First-principles data

r2SCAN+D3(BJ) predicts that wurtzite aluminum nitride in P63mc has an elastic constant C33 of 387.7 GPa and an elastic constant C44 of 123.3 GPa. In experiments on it, the C33 is 387.6 GPa (wurtzite) and the C44 is 125 GPa (wurtzite, 298 K).